Calculated properties

Compound & Space group & Method & States at Fermi level [per eV per atom] \\
\hline
Mn$_2$IrTe & P4/nmm, #129 & DFT (r2SCAN) & 0.63 \\